## AlH₃Cl* + Cu* ⟶ AlH₂Cl* + CuH* on the mixed Al-Cu termination of the η2 phase of CuAl, (001) with axes b < c < a
harmonic transition-state theory on rev-vdW-DF2 results
remark: this method missed its lab check on barriers; no saddle was found on the path
log₁₀(k1/s⁻¹), forward step, per site with θ = 1 for each adsorbed reactant, T = 200 °C: 8.4
log₁₀(k1/s⁻¹), forward step, per site with θ = 1 for each adsorbed reactant, T = 300 °C: 9.2
log₁₀(k1/s⁻¹), forward step, per site with θ = 1 for each adsorbed reactant, T = 400 °C: 9.8
log₁₀(k_−1/s⁻¹), reverse step, per site with θ = 1 for each reacting adsorbate, T = 300 °C: 6.4

## indium gallium zinc oxide [P2/m, no. 10], Va_O–Va_O complex, Ga and Zn ordered in rows, charge +1, spin 1/2, on the O site with 3 In and 1 Zn at a mean 2.12 Å and the O site with 3 In and 1 Zn at a mean 2.12 Å, about C2h symmetry, nucleus: O with 1 Zn at 1.98 Å and 3 In at 2.15 to 2.17 Å, 3.91 Å from the atom with the most spin, mean of 4 alike
PBEsol on HSE06 geometries results
remark: this charge is never the stable one
¹⁷O isotropic hyperfine coupling constant: -10.4 MHz
anisotropic ¹⁷O hyperfine coupling constant b (A∥ = a + 2b): -1.33 MHz
net spin within the atom's Voronoi cell: 0.011 electrons

## fluorinated hexagonal wurtzite (P6_3mc) ZnO(101̄0) with 11.9 F/nm², ligand transfer F* + CH3COOH → CH3COO* + HF, which hands CH3COO to a top Zn atom (originally bonded to 4 F and 1 O), cell area 1.34 nm²
HSE06-D3(BJ)//r²SCAN+rVV10 results
remark: r2SCAN+rVV10 missed its lab check on barriers; a lower path may exist; the surface is metastable, as it has a lower form
intrinsic barrier from the adsorbed state: 0.55 eV
energy of the transition state relative to the isolated reactants: -0.55 eV
backward barrier from the adsorbed product state: 0.14 eV
overall barrier including desorption (largest rise from any state to a later one): 0.84 eV

## α-cristobalite SiO2(101) with 4.9 single silanols per nm², band of the O-H stretch of weakly hydrogen-bonded OH bonded to Si (the higher in wavenumber of 2 such; 4 modes per cell) at the reacting site after the step O-MoOCl3* + H2O → O-MoOCl2(OH)* + HCl (earlier: MoOCl4 binds at O-H and loses Cl as HCl), 1.6 nm² cell
r²SCAN+rVV10 results
remark: such values missed their lab check in r2SCAN+rVV10; the product may have lower forms
ω_harm (intensity-weighted mean): 3725 cm⁻¹
harmonic wavenumber after deuteration (H → D): 2713 cm⁻¹

## amorphous In-Ga oxide (In:Ga = 1:2), O atom (bonded to 3 Ga; 3.43 Å from the defect) at interstitial H (charge +1; as a hydroxyl; nearest metals Ga at 2.6 Å, Ga at 2.6 Å, Ga at 2.7 Å, Ga at 3.1 Å and In at 3.3 Å)
r²SCAN results
remark: not checked against measurements; a learned potential made the glass; includes a lasting rearrangement of the glass; without the cell's charged background, about 0.2 eV higher per unit of positive charge; with the core hole its sign may differ
initial-state O 1s core-level shift (CLS) from the mean O binding energy in the defect-free film: 0.46 eV
ΔEB(O 1s, initial state) with respect to the same site in the defect-free cell: 0.51 eV

## Si–C cleavage reaction of Si(OH)₃-CH₂SiH₃ (a cluster modeling SiC or SiCO) with HF in water, reactants plus 6 explicit H2O, etchant conc. 1 M, dissociative mechanism
PBE0-D3(BJ)/SMD//B3LYP-D4 results
remark: this method missed its lab check; no saddle was found, so a constrained structure stands in for it
ΔG of TS3 vs. separated reactants (Si-F bond forming, 2 H transfers, 25 °C): 145.0 kJ/mol

## the aqueous cleavage of the Si-N bond of Si(NH2)F2-N(SiH3)2 (a cluster model of silicon nitride) by HF with HCl, 3 further explicit waters, etchant at 1 mol/L, its parts already together, associative path
ωB97M-V/C-PCM//B3LYP-D4 results
remark: this method missed its lab check; in ωB97M-V/SMD it lies below a neighboring minimum, so is no barrier from that side
Gibbs free energy of the first transition state (Si-F bond formation and H transfer) relative to the separated reactants at 25 °C: 13.8 kJ/mol
Gibbs free energy change at 25 °C from the isolated reactants to the third transition state (transfer of hydrogen): -41.4 kJ/mol

## Si vacancy with 2 added H atoms near the Si₂N₂O/Si(001) interface, located in Si, interface 1 at a distance of 3.5 Å
HSE06 results
remark: one site in one model; one charge is only metastable; includes a wider rearrangement of the stack; a broken-symmetry spin state; this method missed its lab check
thermodynamic transition level ε(0/-1) relative to the Si valence band maximum: 1.14 eV

## the reaction Ti(CH3)(Cp)* → Ti(Cp)* + CH3* on Si/Ti-terminated C54-TiSi2(131) (axes a < b < c)
r²SCAN+rVV10//rev-vdW-DF2 results
remark: the same calculation in rev-vdW-DF2 missed its lab check
forward barrier Ea,fwd, referenced to the adsorbed reactant: 1.16 eV

## polar orthorhombic (Pca2_1) ZrO₂, Mg on 3.12% of cation sites, compensating O vacancies on 1.56% of O sites, uncompensated O vacancies on 1.56% of O sites, unstressed, one Zr₃₁MgO₆₂ special quasi-random structure, single-domain, long axis labelled 1, positive 3 along the polarization relative to the fluorite parent phase
r²SCAN+rVV10 results
remark: not checked against measurements
elastic constant C44: 79 GPa
elastic constant C55: 79 GPa
elastic constant C66: 112 GPa

## C dangling bond (backed by three Si, a C adatom over a second-layer C) with added Cl near the interface of SiO2 on the polar faces of 4H-SiC, d = 0.4 Å into a-SiO₂ from interface 1, 4H-SiC(0001) Si face / a-SiO₂
TASK results
remark: one site in one model; shallow levels aren't counted; a lower structure may be missing; the passivant also bonds to other atoms; the defect moves or rebonds away from this site
stable charge state at the VBM of 4H-SiC: 2 e
stable charge state at the CBM of 4H-SiC: 0.00 e

## the reaction NH3* → NH2* + H* on Rh(211) precovered with 9.4 NH per nm², 1.07 nm² cell
optB88-vdW//rev-vdW-DF2 results
remark: not checked against measurements
reaction energy at infinite separation of the adsorbed species: 0.13 eV